Computed values

With PET-OMAD-S (machine-learned potential), we obtain for Pt5In (Cmmm) a volume of 15.6 Å³ per atom.